| compound | symmetry | theory | bulk modulus B [GPa] |
|---|---|---|---|
| As1 Bi1 S1 Te2 | P2/m | rVV10 | 34 |
| Ba2 P1 | Fm-3m | LDA | 35 |